First-principles data

r²SCAN+rVV10 run on CeAuSb (P63/mmc), (0001) surface finished: surface energy = 1.10 J/m²